Simulation summary

DFT (PBEsol) gives AlGa3In2As6 (space group #1) (C2 ordered phase, 43% dissimilar pairs) an energy relative to the C222 ordering of -1.238 meV/atom.